Compound	Symmetry	System	Functional	Remark	Change in unrelaxed cleavage energy per Sc atom with respect to the pristine crystal [eV]	Maximum traction under rigid separation (estimated at the r2SCAN peak-traction opening) [GPa]	Relative change in cohesive strength vs. the pure crystal (estimated at the r2SCAN peak-stress separation) [%]
Cu	Fm-3m	cleavage through a sheet of Sc on Cu sites in the (100) plane, 3.92 Sc per nm² or 1 per 4 primitive cells of the plane, neutral cell, cut between atomic planes 1.79 Å apart	PBEsol on rescaled r²SCAN geometries	not checked against measurements	-0.14	23.1	-7.5
titanium(III) nitride	Fm-3m	decohesion at a (100) layer of scandium atoms substituting for titanium, 2.79 Sc per nm² or 1 per 4 primitive cells of the plane, neutral cell, cut between atomic planes 2.12 Å apart, with Ti and N outermost on both sides	RPBE on rescaled r²SCAN geometries	not checked against measurements	-0.38	25.0	-7.1